Simulation summary

| Crystal | Symmetry | System | Method | Remark | Result |
|---|---|---|---|---|---|
| beta-N4Si3 | - | O_i–Si_N complex, ground-state structure at each charge state q | r²SCAN | not checked against measurements | ΔV_rel (q = -3, EF = EV) 10.9 Å^3; relaxation volume ΔV_rel of the -3 charge state, Fermi energy at the conduction band edge 4.0 Å^3; rate of change of the formation energy with equibiaxial tensile strain in (001), charge -3, Fermi level at the top of the valence band -166 meV/%; strain sensitivity of the defect formation energy under [100] uniaxial tensile stress, signed minimum over orientations (q = -3, Fermi level at VBM) -244 meV/%; max. dE_f/dε over orientations (uniaxial stress ∥ [100], tensile ε > 0, q = -3, EF = E_VBM) 116 meV/% |
| a-HfO2 on monolayer MoS2 | - | mean line of the regular Hf atoms inside the amorphous HfO2 in a stack | HSE06 ΔSCF on HSE06+D3(BJ) geometries | one small model of the interface | difference of the Hf 4f binding energy from that of gaseous HfF4 (the solid's counted from the valence band maximum of monolayer MoS2, and the gas's from the vacuum level) -10.77 eV |
| tetragonal (P42/nmc) ZrO2 with La on 12.5% of the cation sites and compensating vacancies on 3.12% of the O sites, with the dopants clustered on neighbouring sites | - | variable-cell relaxation to zero stress, Zr28La4O62 supercell | HSE06 on r²SCAN+rVV10 geometries | not checked against measurements; the polar phase is strongly distorted; the tetragonal cell is distorted, and is tetragonal only on average | shift of the highest occupied level from its position in the polar Pca2_1 phase, using anion alignment 0.07 eV; ΔE_CBM vs polar Pca21 phase (anion alignment) 0.31 eV |
| HfO4Zr | Pc | v_O–F_O complex, polar orthorhombic phase, Hf and Zr in alternate (001) planes, charge +1, on the O site with 2 Hf at 2.12 to 2.24 Å and 2 Zr at 2.15 to 2.26 Å and the O site with 2 Hf at 2.04 to 2.13 Å and 1 Zr at 2.17 Å, atom: Hf with 5 O at 2.09 to 2.15 Å and 1 F at 2.15 Å, 2.0 Å from the defect | HSE06 ΔSCF on r²SCAN geometries | such values missed their lab check, which had only other elements; the frozen core may make Hf's shifts 10 to 20% too large | Hf 4f core-level binding energy shift from the defect-free crystal -0.10 eV |
| near-interface V_O, amorphous SiO2 on 1L MoS2 | - | 2.5 Å into the amorphous SiO2 from interface 1, total charge 0, reaction: Si-Si + H2 → Si-H + H-Si | r²SCAN+rVV10 | one path at one site in one model; not checked against measurements | forward activation energy 1.88 eV; back-reaction barrier, Eb,rev 3.45 eV; reaction energy -1.57 eV |
| bare W(110) | - | reaction [CH2O]* + Mo(PhEt)2 → [CH2O]Mo(PhEt)* + PhEt (Mo(PhEt)2 = bis(ethylbenzene)molybdenum) at a full inhibitor layer of trimethoxy(propyl)silane (bound by Si(nPr)(OMe)3 → SiC5H13O2* + CH2O* + ½ H2; 2.0 per nm²), 1.48 nm² cell, gas at 10 Pa | transition-state theory on rev-vdW-DF2//r²SCAN+rVV10 | not checked against measurements; from a constrained structure, not a true saddle; the true top may be higher; with estimated vibrations | log10(r_net / s⁻¹) per site at 150 °C, competing reactions neglected -18.9; log10(r_net / s⁻¹) per site at 250 °C, competing reactions neglected -15.9; log10(r_net / s⁻¹) per site at 350 °C, competing reactions neglected -13.7 |
| NEt3 adsorbed on bare Co(0001) | - | molecularly adsorbed at 1.19 per nm² | r²SCAN+rVV10 | - | E_def,surf 0.24 eV; E(adsorbate in adsorbed geometry) − E(relaxed free adsorbate) 0.23 eV; interaction energy (E_int) of the distorted fragments, adsorbate and surface -1.61 eV; adsorption energy contribution from nonlocal vdW correlation -0.66 eV |
| the reaction BHN(C(CH3)(NCH3))(CH3)* → BN(C(CH3)(NCH3))(CH3)* + H* on Cu(111) | - | - | RPBE//rev-vdW-DF2 | - | barrier height from the adsorbed reactant to the transition state 0.28 eV |
| m-HfO2 | - | H_i–Sc_Hf complex, charge 0, C1 symmetry, local vibrational mode: the 2nd highest of 3, a bend or wag of H across its bond to O | PBEsol at r²SCAN's lattice | - | wave number within the harmonic approximation 988 1/cm |
| the reaction Al(CH3CH(CH2)CH3)(Cp)* → Al(Cp)* + CH3CH(CH2)CH3* on Al-terminated Al3Ti(110) | - | - | rev-vdW-DF2 | this method missed its lab check; no saddle, as the path falls straight to the products | activation energy along the proposed path, from the adsorbed reactant 0.09 eV |
| amorphous In-Zn oxide (In:Zn = 5:1) | - | O atom (bonded to 4 In; to 3 In without the defect; 3.77 Å from the defect) at interstitial H (charge -1; as a hydroxyl; nearest metals In at 2.5 Å, In at 2.6 Å, In at 2.6 Å, In at 2.7 Å and In at 3.0 Å) | LAK on r²SCAN geometries | such values missed their lab check; a learned potential made the glass; it may ionize in a larger cell; metals trap two of the electrons, and in HSE06 such forms are almost never as stable as charge +1; includes a lasting rearrangement of the glass | oxygen-17 quadrupolar coupling C_Q 1.16 MHz |
| electron-induced dipolar dissociation of gaseous SiClBr2 into Br⁻ and SiClBr⁺ | - | - | PBE0-D3(BJ)//ωB97X-D3(BJ) | not checked against measurements | thermodynamic threshold energy at 0 K 8.36 eV |
| wurtzite AlN with Zn on 25% of the cation sites and Ge on 25% of the cation sites | - | stress-free, one quasi-random Al24Zn12Ge12N48 cell | r²SCAN+rVV10 | - | CN_eff(Al) 3.9; average bond distance of Al to its bonded neighbors 1.887 Å; CN_eff(Zn) 3.9; average bond distance of Zn to its bonded neighbors 2.012 Å; CN_eff(Ge) 3.8; average bond distance of Ge to its bonded neighbors 1.865 Å |
| 3-layer stack of GaS in AbbA CaaC AccA stacking | - | site order: bottom to top, uppercase = anion | r²SCAN+rVV10 | not checked against measurements | wavefunction weight on layer 2 from the bottom at the conduction band edge Ec 54 %; wavefunction weight on layer 3 from the bottom at the conduction band edge Ec 29 % |
| gaseous MoBr | - | name: molybdenum monobromide | ωB97M-V without VV10//ωB97X-D3(BJ) | - | permanent dipole moment 5.04 D |
| twofold-coordinated N with a dangling bond (bonded to two Si) near the Si3N4/Si(001) interface | - | 3.3 Å into the amorphous Si3N4 from interface 1, total charge 0, reaction: N-H + H′2 → N-H′ + HH′ | r²SCAN + transition-state theory with a kT/h prefactor | one path at one site in one model; not checked against measurements | log10(k_forward [s⁻¹]), ZPE included, at 125 °C -22.2; log10(k_forward [s⁻¹]), ZPE included, at 400 °C -7.7; log10(k_rev/s⁻¹) with zero-point energy correction at 125 °C -26.3; log10(k_rev/s⁻¹) with zero-point energy correction at 400 °C -10.1 |
| CO adsorbed on Si-terminated IrSi(011) (axes b < a < c) | - | - | detailed balance with unit sticking on RPBE//rev-vdW-DF2 | the same calculation in rev-vdW-DF2 missed its lab check on binding energies | log10 of the desorption rate constant in s⁻¹ at 200 °C 5.5; log10 of the desorption rate constant in s⁻¹ at 300 °C 7.3; log10 of the desorption rate constant in s⁻¹ at 400 °C 8.6 |
| P-doped silica glass (PSG, atomic P/Si = 1/8, Si32P4O74 supercell) | - | one He atom, guest stationary in the most stable position of one cell, its centre 3.04 Å from the nearest atom of the empty glass, nearest guest–host pair He–O at 3.08 Å | r²SCAN+rVV10 | the glass is a bond-switching model | highest harmonic frequency of the guest (host atoms fixed) 90 1/cm; 2nd highest guest harmonic frequency in the frozen-host approximation 70 1/cm |
| melt-quenched amorphous InGaZnO4 (quench rate 3 K/ps) | - | O atom (bonded to 1 In and 2 Zn; 3.64 Å from the defect) at an O vacancy holding one H (charge +1; as H on metal; the missing O was bonded to 1 In and 2 Ga; nearest metals Ga at 1.5 Å, Ga at 2.0 Å, In at 2.5 Å, In at 3.2 Å and Ga at 3.6 Å) | r²SCAN | not checked against measurements; a learned potential made the glass; includes a lasting rearrangement of the glass; without the cell's charged background, about 0.2 eV higher per unit of positive charge; with the core hole its sign may differ | O 1s BE shift (initial state only) vs. mean O BE of the defect-free film -0.39 eV; initial-state O 1s core-level shift (CLS) from the same atom's binding energy in the pristine structure -0.13 eV |
| Al2O3 | R-3c | corundum lattice, compressive loading in the [10-10] direction, remaining stresses relaxed to zero | r²SCAN | - | compressive load per unit instantaneous area at 0.8% axial shortening 3.58 GPa; compressive load per unit instantaneous area at 2% axial shortening 9.12 GPa; compressive load per unit instantaneous area at 4% axial shortening 19.1 GPa; compressive load per unit instantaneous area at 6% axial shortening 30.1 GPa; compressive load per unit instantaneous area at 8% axial shortening 41.8 GPa; compressive load per unit instantaneous area at 10% axial shortening 54.6 GPa |
| gaseous SiBr(OMe)3⁻ | - | doublet, anion of: bromotrimethoxysilane | ωB97X-D3(BJ) | the ion is at best metastable | zero-point vibrational energy (ZPVE) 3.491 eV |
| stack of HfO2 (monoclinic, (010) orientation) between TiN(001) electrodes with its oxygen content raised by 3.7 atoms/nm² | - | O atom (bonded to 3 Hf at 2.08 to 2.27 Å; 2.3 Å from the defect's centre; 4.7 Å into the monoclinic HfO2(010) from the electrode's outer plane) at an O vacancy (4.3 Å into the monoclinic HfO2(010) from the electrode's outer plane) in a stack | PBEsol ΔSCF on r²SCAN geometries | atoms' shifts narrowly missed their lab check; one small model of the interface; includes a wider rearrangement of the stack; the shift's zero is unsure by a few tenths of an eV | BE(O 1s) − mean BE(O 1s in defect-free monoclinic HfO2(010), 3–5.5 Å from the metal) 0.02 eV; frozen-orbital (initial-state) contribution to the O 1s BE shift relative to the mean line of defect-free monoclinic HfO2(010) at 3–5.5 Å from the metal 0.15 eV; O 1s core-level shift due to final-state effects, taking as reference the mean line 3 to 5.5 Å from the metal in the defect-free monoclinic HfO2(010) film -0.13 eV |
| a-In–Ga–Zn–O with cation ratio In:Ga:Zn = 4:1:1 | - | O atom (bonded to 4 In; 3.72 Å from the defect) at interstitial H (charge -1; as H on metal; nearest metals In at 1.8 Å, In at 2.5 Å, In at 2.9 Å, Zn at 3.3 Å and Zn at 3.5 Å) | LAK on r²SCAN geometries | such values missed their lab check; a learned potential made the glass; usually not the lowest form at this charge; includes a lasting rearrangement of the glass | oxygen-17 quadrupolar coupling C_Q 2.46 MHz |
| HCHO(a) → CH2(a) + O(a) on the Ru(10-11) facet | - | - | r²SCAN+rVV10//rev-vdW-DF2 | the same calculation in rev-vdW-DF2 missed its lab check | barrier height from the adsorbed reactant to the transition state 0.70 eV; apparent activation barrier, referenced to the gas-phase reactant -1.54 eV |
| sinoite (N2OSi2) | - | Au_i center, atoms exchanged with reservoirs of the pure elements | rev-vdW-DF2 with HSE06 band edges | a lower state may be missing; not checked against measurements | midgap formation energy 3.93 eV; ground-state defect charge for EF − EV = Eg/2 1 e |
| a-In–Ga–Zn–O with cation ratio In:Ga:Zn = 1:1:4 | - | O atom (neighbours Ga at 1.83 Å (which has 3 O), Zn at 1.94 Å (4 O), Zn at 1.99 Å (4 O), In at 2.53 Å (5 O); 2.96 Å from the defect) at an O vacancy (charge +1; the missing O was bonded to 1 Ga and 2 Zn; nearest metals Ga at 1.7 Å, Zn at 1.9 Å, Zn at 2.8 Å, Ga at 3.3 Å and Zn at 3.4 Å) | HSE06 on r²SCAN geometries | not checked against measurements; a learned potential made the glass; this form is never the stable one in HSE06 | ¹⁷O isotropic hyperfine coupling constant -27.5 MHz; principal value of A(¹⁷O) with the smallest magnitude -15.1 MHz; intermediate-magnitude principal value of the ¹⁷O hyperfine tensor -15.5 MHz; ¹⁷O hyperfine principal value (largest in magnitude) -51.9 MHz |
| non-crystalline SiO2 with 4.1 surface OH groups per square nanometer | - | reaction O-H* + Ru(tmm)(CO)3 → O-Ru(CO)3(tmm·H)* (Ru(tmm)(CO)3 = tricarbonyl(trimethylenemethane)ruthenium) at a full inhibitor layer of trimethoxy(propyl)silane (bound by Si(nPr)(OMe)3 + H* → SiC5H13O2* + CH4O; 2.8 per nm²), 10 Pa gas pressure, 1.45 nm² cell | transition-state theory on ωB97M-V//r²SCAN+rVV10 | not checked against measurements; an upper limit; from a constrained structure, not a true saddle; one patch of a glass that a learned potential made; the slab has a lower form; the true top may be higher; with estimated vibrations | base-10 logarithm of the unimolecular rate constant from the adsorbed state in s⁻¹ at 250 °C -7.4 |
| wurtzite Al0.67Sc0.33N with 8.33% B on the cation sublattice | - | (0001) film, -2% biaxial strain, one Al28Sc16B4N48 SQS, lowest-barrier unconstrained switching path found, 48 f.u. | r²SCAN+rVV10 | - | transition-state cell volume normalised by the number of cation sites 22.33 Å^3; saddle-point c/a ratio 1.603; theoretical E_gap (at the transition state) 2.99 eV |
| pristine AlN(10-10) | - | surface Al atom (bonded to 3 N, and to C of the adsorbate; 0.2 Å above the adsorbate-free surface's top heavy atom) beside reacted SiMe3(NMe2) (split into C4H12NSi (on Al and N) and CH3 (on Al)), surface coverage 1.08 nm⁻² | r²SCAN on r²SCAN+rVV10 geometries | other products may be lower | initial-state Bader charge of Al (no core hole) 2.37 e; Bader charge on core-ionised Al, counting the hole's positive charge 2.55 e |
| hexagonal InN | - | Fe_i center, atoms exchanged with reservoirs of the pure elements | r²SCAN with HSE06 band edges | an unsure finite-size correction; a lower state may be missing; not checked against measurements | midgap formation energy 0.55 eV; ground-state defect charge for EF − EV = Eg/2 2 e |
| epsilon-Cu3Sn | Pmmn | crystal structure from r2SCAN, cell edges a, c, b in order of increasing length | r²SCAN | - | Sharvin conductance per unit area through the (111) plane 0.778 ×10¹⁵ S/m² |
| SiF2 adsorption on Ru/Si-terminated CsCl-type RuSi(110) | - | - | optB88-vdW//rev-vdW-DF2 | the same calculation in rev-vdW-DF2 missed its lab check on binding energies | adsorption Gibbs free energy ΔG_ads(T, p) at T = 200 °C and p = 10 Pa, harmonic approximation -0.97 eV; adsorption Gibbs free energy ΔG_ads(T, p) at T = 300 °C and p = 10 Pa, harmonic approximation -0.71 eV; adsorption Gibbs free energy ΔG_ads(T, p) at T = 400 °C and p = 10 Pa, harmonic approximation -0.46 eV |